Computed values

Crystal  Symmetry  System  Functional  Remark  Result
amorphous mixed oxide of indium, gallium and zinc in the atomic proportions 4:1:1  -  In atom (bonded to 5 O at 2.08 to 2.22 Å), sample 7, generated by quenching, no defect introduced  r2SCAN with semicore states  such values missed their lab check, which had only other elements; a learned potential made the glass  nuclear quadrupole interaction constant C_Q(¹¹⁵In) -177 MHz
interstitial carbon just below the aluminum-terminated (100) surface of NiAl  -  C in its lowest-energy position at 2.15–4.3 Å depth, 1.5 atoms nm⁻²  BEEF-vdW on rescaled rev-vdW-DF2 geometries  the same calculation in rev-vdW-DF2 missed its lab check on pure metals; the clean slab may be magnetic  ΔE_abs of C vs. gas-phase CH4 − 2 H2 (negative = exothermic) 4.04 eV
zinc and silicon co-doped Al0.67Sc0.33N, rocksalt phase, at 8.33% and 8.33% of the cation sites, respectively  -  zero stress, one Al24Sc16Si4Zn4N48 special quasirandom structure (SQS)  r2SCAN+rVV10  not checked against measurements  unit-cell parameter a 4.224 Å
amorphous mixed oxide of indium, gallium and zinc in the atomic proportions 3:1:1  -  In atom (bonded to 4 O; 3.68 Å from the defect) at an O vacancy (charge 0; the missing O was bonded to 2 In and 2 Zn; nearest metals Zn at 1.4 Å, Zn at 1.5 Å, In at 2.4 Å, In at 2.6 Å and Zn at 3.6 Å)  LAK on r2SCAN geometries  such values missed their lab check, which had only other elements; a learned potential made the glass  nuclear quadrupole interaction constant C_Q(¹¹⁵In) -118 MHz
monoclinic HfO2  P21/c  S on O's site next to W on Hf's site, charge 0, spin 1, on the O site with 3 Hf at a mean 2.08 Å, about C1 symmetry, nucleus: Hf with 7 O at 2.04 to 2.25 Å, 3.34 Å from the atom with the most spin  HSE06  hardly checked against measurements for such a metal; the isotropic part lacks core polarization  smallest-magnitude principal value of the ¹⁷⁷Hf hyperfine tensor 8.19 MHz; intermediate-magnitude principal value of the ¹⁷⁷Hf hyperfine tensor 8.74 MHz; largest-magnitude principal value of the ¹⁷⁷Hf hyperfine tensor 9.21 MHz
In-substituted Zn2SnO4 (P4122) (3.12% Zn-site substitution, [In] = 7.7×10²⁰ cm⁻³)  -  periodic supercell, dopant charge state q = 0, site next to 6 O, undoped r2SCAN cell parameters, site point group 2, SOC not included  TASK on r2SCAN geometries  not checked against measurements; another form is close in energy, and other methods may prefer it  Fermi energy referenced to the CBM (RBA, dopant-free host, same electron density) 0.888 eV; DOS at the Fermi level in the rigid-band approximation (undoped host, same electron density) 1.6e+21 per eV per cm³
4H-SiC  P63mc  N on C's site next to N on C's site, 4H polytype, charge 0, on the C site with 4 Si at 1.89 Å and the C site with 4 Si at 1.88 to 1.90 Å, atom: N with 3 Si at 1.79 to 1.80 Å, part of the defect  HSE06 ΔSCF on r2SCAN geometries  such values missed their lab check  N 1s XPS chemical shift vs. N on the C site (q = +1) -1.72 eV
ZB gallium arsenide  -  Ga-site Mn (Mn_Ga), charge 0, spin 2, about C3v symmetry, nucleus: As with 4 Ga at 2.45 to 2.46 Å, 6.2 Å from the atom with the most spin, mean of 3 alike  PBEsol on HSE06 geometries  the isotropic part lacks core polarization; in a test radical the isotropic part was over 25% off the all-electron value  isotropic part of the ⁷⁵As hyperfine interaction 4.54 MHz; axial hyperfine interaction parameter b for ⁷⁵As (where A∥ = a + 2b) -1.54 MHz
B-site-doped BAs (F-43m) with 5.7×10²⁰ Be atoms per cm³ (1.56% of that sublattice)  -  neutral dopants on a regular lattice, r2SCAN cell of the dopant-free crystal, SOC off  HSE06 on r2SCAN geometries  not checked against measurements  shift of the valence band maximum on doping, referenced to the host atomic cores 0.107 eV; unfolded weight at the valence band edge Ev 96 %; Be character at the top of the valence band 1.6 %; host-core-aligned shift of the conduction band minimum (CBM) with doping 0.039 eV; band-unfolding weight of the CBM state 99 %; CBM weight on Be 0.4 %
gas-phase dissociative ionization e⁻ + MnCp(CO)2(NH3) → Mn(CO)2(NH3)⁺ + Cp + 2 e⁻  -  -  PBE0-D3(BJ)//ωB97X-D3(BJ)  not checked against measurements  thermodynamic threshold (T = 0 K) 9.20 eV
gaseous RhCp(PMe3)  -  name: (cyclopentadienyl)(trimethylphosphine)rhodium  binary-encounter-Bethe (BEB) theory on G0W0 levels//ωB97X-D3(BJ)  not checked against measurements; a ground state's spin is unsure  electron-impact ionization rate constant (Maxwellian EEDF, Te = 2 eV) 3e-15 m³/s; electron-impact ionization rate constant (Maxwellian EEDF, Te = 3 eV) 1.5e-14 m³/s; electron-impact ionization rate constant (Maxwellian EEDF, Te = 5 eV) 6.9e-14 m³/s; electron-impact ionization rate constant (Maxwellian EEDF, Te = 10 eV) 2.9e-13 m³/s
non-crystalline In-Zn oxide of metal composition In:Zn = 1:1  -  Zn atom (bonded to 4 O; 2.56 Å from the defect) at interstitial H (charge -1; as a hydroxyl; nearest metals Zn at 2.6 Å, Zn at 2.6 Å, In at 2.7 Å, In at 2.7 Å and Zn at 3.0 Å)  HSE06 on r2SCAN geometries  such values missed their lab check; a learned potential made the glass; it may ionize in a larger cell; metals trap two of the electrons, and in HSE06 such forms are almost never as stable as charge +1; includes a lasting rearrangement of the glass; the sign means little, as η is near 1  ⁶⁷Zn NMR quadrupolar coupling parameter C_Q 33.2 MHz
a-SiO2 slab with a surface OH concentration of 4.1 per nm²  -  reaction O-H* + O-In(OH)2* → (O)2In(OH)* + H2O (condensation; following O-H* + InMe3 → O-InMe2* + CH4 and then O-InMe2* + H2O → O-InMe(OH)* + CH4 and then O-InMe(OH)* + H2O → O-In(OH)2* + CH4; the grafted In is bonded to one O and one OH of the surface), slab area 1.45 nm² per cell  transition-state theory on HSE06-D3(BJ)//r2SCAN+rVV10  not checked against measurements; one patch of a glass that a learned potential made; the products lie above the transition state  barrier-crossing rate constant at 100 °C expressed as log10(k/s⁻¹) 11.7; barrier-crossing rate constant at 200 °C expressed as log10(k/s⁻¹) 11.9; barrier-crossing rate constant at 300 °C expressed as log10(k/s⁻¹) 12.0; barrier-crossing rate constant at 400 °C expressed as log10(k/s⁻¹) 12.2
the first transition state in the aqueous cleavage of the Si-Si bond of Si(SiH3)F2-SiH3 (a cluster model of silicon) by water  -  4 further explicit waters, in pure water, associative path; at this point: Si-O forms and H transfer  ωB97M-V/SMD//B3LYP-D4  -  Wiberg bond index of the Si–Si bond to the leaving group 0.92; IAO charge on the central Si atom 1.17 e; leaving-silicon IAO charge 0.31 e; Wiberg index of the developing Si···O bond 0.41
bare GaN(10-10)  -  surface Ga atom (bonded to 3 N, and to O of the adsorbate; 0.1 Å below the adsorbate-free surface's top heavy atom) beside intact adsorbed H2O2, coverage 1.01 per nm²  r2SCAN ΔSCF on r2SCAN+rVV10 geometries  its lab check passed, but had no case like this; at best metastable, as a reacted form is lower  Ga 2p3/2 binding energy shift relative to the substrate peak 0.47 eV; ΔBE_initial(Ga 2p3/2) vs. substrate peak 0.26 eV; final-state term of ΔEB(Ga 2p3/2) relative to the substrate peak 0.21 eV
Br adatom on I-precovered, Al-terminated Al3Ta(110) (2.9 I/nm²)  -  cell cross-section 1.4 nm^2  optB88-vdW//rev-vdW-DF2  the same calculation in rev-vdW-DF2 missed its lab check on clean surfaces  adsorption energy, with more negative values meaning stronger binding -3.21 eV; weakening of adsorption relative to the clean surface (positive if weaker) 0.22 eV
β-gallium oxide  -  Ga-site Ge paired with Ga-site Ti (Ge_Ga–Ti_Ga), charge +1, spin 1/2, on the Ga site with 4 O at a mean 1.84 Å and the Ga site with 6 O at a mean 2.00 Å, about C1 symmetry, nucleus: Ge with 4 O at 1.75 to 1.77 Å, part of the defect, 3.34 Å from the atom with the most spin  HSE06  rough, as it's sensitive to the k-mesh; the isotropic part lacks core polarization  ⁷³Ge hyperfine principal value A1 (ordered by increasing magnitude) -9.34 MHz; ⁷³Ge hyperfine principal value A2 (ordered by magnitude) -9.42 MHz; ⁷³Ge A-tensor eigenvalue of largest magnitude -10.2 MHz
β-Si3N4(0001) slab terminated by 6.0 NH2 and 6.0 NH per square nanometer of surface  -  Ti atom (in Cl3H5HfN3Ti; bonded to 2 N and 3 Cl, and to N of the surface) of the adsorbed product of the step Hf-N-H* + TiCl4 → Hf-N-TiCl3* + HCl (earlier: HfCl4 binds at N-H and loses Cl as HCl, then NH3 replaces the grafted group's Cl with NH2, releasing HCl (three times)), areal coverage of 0.67 per square nanometer  HSE06 ΔSCF on r2SCAN+rVV10 geometries  not checked against measurements; the product may have lower forms; less sure, as electrons probably drifted into a level that the hole pulls down; less sure for a transition metal in a compound  Ti 2p3/2 CLS relative to Ti coordinated to 4 Cl in an isolated TiCl4 molecule -4.33 eV
an adatom of Cl on free-standing monolayer BiOCl  -  -  dielectric-dependent range-separated hybrid r2SCAN  such values missed their lab check  (-/0) thermodynamic transition level above the valence band edge 1.92 eV; (-/0) thermodynamic transition level below the conduction band edge 3.01 eV; Fermi-level position of the 0/-1 charge-state transition, with the vacuum level as zero -6.89 eV
gaseous Ni(OH)(dmap)  -  name: (1-dimethylamino-2-propoxo)(hydroxo)nickel  ωB97X-D3(BJ)  -  Ni–O distance (center to ligand) 1.797 Å; distance between the nickel and nitrogen atoms 2.072 Å; minimum N-Ni-O angle 88 °; maximum bond angle θ(N-Ni-O) 99 °; O–Ni–O interatomic angle 172 °
aqueous [Ba(H2SiO4)(H2O)8]  -  distorted capped square antiprismatic, singlet, ligand bound by 1 O, protonated at O ×2; ligand, in any protonation state: silicate  ωB97M-V/SMD//B3LYP-D4 with no outer waters  -  ε_HOMO -9.367 eV; lowest unoccupied MO energy (orbital may be spatially diffuse) 0.320 eV; solvation free energy (continuum model) -323.1 kJ/mol; dipole moment 28.28 D
bilayer of GaSe-type GaInSe2 (Se-In-Ga-Se from the bottom) on ZrSe2 in AbC AccA stacking  -  stacking listed bottom to top, anions in uppercase, layers strained to a common in-plane lattice constant  rev-vdW-DF2  not checked against measurements  valence band maximum with respect to the top-surface vacuum level -5.607 eV; EC − E_vac,top -5.013 eV
cubic yttrium oxide  -  Y-site Bi (Bi_Y), minimum-energy configuration at every charge state  HSE06  not checked against measurements  lowest principal value of the elastic dipole tensor for q = +2, EF = E_VBM (positive = expansive) -3.3 eV; middle eigenvalue of the elastic dipole tensor, charge state +2, EF at the valence band maximum (positive for lattice expansion) -3.3 eV; P_max(q = +2, EF = E_VBM), largest eigenvalue of the elastic dipole tensor (positive = expansion) -0.6 eV
(B_Mg)_2(N_O)_2 in rock-salt MgO, 16-f.u. cell  -  lowest arrangement found, stress-free, space group Cc, pseudocubic axes a ≤ b ≤ c  PBEsol  not checked against measurements; the rock-salt cell is probably only metastable; includes local shifts around the defects  average polar displacement of Mg along a 0.061 Å; site-averaged Mg polar displacement δb 0.000 Å; average Mg polar off-centering along c 0.070 Å; point-charge polarization with formal ionic charges 37.0 μC/cm²
anatase titanium dioxide  -  Ti-site Cu (Cu_Ti), overall spin moment 2 μB when the defect charge is -1, 1 μB when it is -2  HISS  a lower electronic state was found; such values missed their lab check  vertical transition energy for radiative electron capture, initial charge state -1 1.30 eV; vertical excitation energy from the defect level to the CBM, initial charge state -2 3.77 eV
zinc-blende ZnS  F-43m  interstitial H  HSE06  the host's gap may be too narrow  (-/+) thermodynamic transition level above the valence band edge 2.20 eV; (-/+) thermodynamic transition level below the conduction band edge 1.17 eV
non-crystalline Ga-Zn oxide of metal composition Ga:Zn = 2:1  -  O atom (bonded to 3 Ga; to 4 Ga without the defect; 1.96 Å from the defect) at interstitial H (charge -1; as a hydroxyl; nearest metals Zn at 2.2 Å, Zn at 2.5 Å, Ga at 2.5 Å, Ga at 2.7 Å and Ga at 2.7 Å)  r²SCAN  not checked against measurements; a learned potential made the glass; the structure isn't a minimum in HSE06; metals trap two of the electrons; includes a lasting rearrangement of the glass; without the cell's charged background, about 0.2 eV higher per unit of positive charge; with the core hole its sign may differ  ΔEB(O 1s, initial state) with respect to the pristine-film O average -0.63 eV; initial-state O 1s core-level binding energy shift relative to the same atom in the defect-free structure -0.28 eV
bare TiN(100)  -  ordered monolayer of the carboxylic acid C8H8O2 (R-COOH → RCOO* + ½ H2, R = benzyl)  rev-vdW-DF2  this kind of calculation missed its lab check  grafting density σ with minimum energy per molecule (σ = 3.2, 3.74 or 4.48) 3.20 molecules/nm²
CrF3(01-12) at its fivefold site  -  reaction Cr* + F* + Hacac(g) → Cr(acac)* + HF(g) at a top Cr atom (originally bonded to 5 F), 1.27 nm² cell  ωB97M-V//r2SCAN+rVV10  not checked against measurements  ligand uptake energy (negative = exothermic) -1.57 eV
B4 zinc oxide  -  Zn-site Cr (Cr_Zn), charge +1, spin 3/2, about Cs symmetry, nucleus: O with 1 Cr at 1.91 Å and 3 Zn at 1.99 to 2.04 Å, 1.91 Å from the atom with the most spin, mean of 2 alike  r2SCAN on HSE06 geometries  in a test radical the isotropic part was over 25% off the all-electron value  a_iso(¹⁷O) -11.9 MHz; electron–nuclear dipolar coupling constant T for ¹⁷O (A∥ = A_iso + 2T) -2.43 MHz
interstitial B near the interface of SiO2 on Si3N4  -  1.1 Å into the amorphous Si3N4 from interface 2, bonded to 1 N + 2 O at charge +3, bonded to 1 N + 1 O + 1 Si at charge -1  r²SCAN  one site in one model; a metastable level in HSE06; includes a wider rearrangement of the stack; its rebonding leaves an atom further out short of a bond; the defect moves or rebonds away from this site; the same calculation in HSE06 missed its lab check  E(+3/+2) − EV, with EV of amorphous Si3N4 1.07 eV
cleavage of the Si–Si bond in the Si cluster model Si(SiH3)(OH)2-SiH3 by HF in water  -  1 M etchant, 2 more waters treated explicitly, associative channel  DLPNO-CCSD(T)/CBS//B3LYP-D4 plus ωB97M-V/SMD solvation  this method missed its lab check; the change with temperature is unreliable  log10 of the Eyring rate constant per bond (s⁻¹) at 80 °C and 1 M etchant -2.3